Simulation summary

The (11-20) face of CrAuTe2 in No. 166 (5.9 Å thick) was studied in r2SCAN+rVV10 (remark: doubtful: it includes the strain energy of another functional's geometry), where its surface energy per unit area equals 0.62 J/m2.
The (001) surface of IrCu in P4/nmm (14.0 Å film) was studied in r2SCAN+SOC (remark: doubtful: it includes the strain energy of another functional's geometry), where its surface energy per unit area equals 3.49 J/m2.
Within hybrid DFT (HSE06), the (100) face of RhLaBa2 in No. 129 (12.3 Å thick) (remark: doubtful: it includes the strain energy of another functional's geometry) is found to have a surface energy per unit area of 0.54 J/m2.
The (100) face of ordered PbSe0.4Te0.6 in No. 71 (8.9 Å thick) was studied in hybrid DFT (HSE06) (remark: doubtful: the cells may differ in a second way, such as a distortion that only some of them made, so their differences needn't come from the stated change), where its surface energy per unit area equals 0.23 J/m2.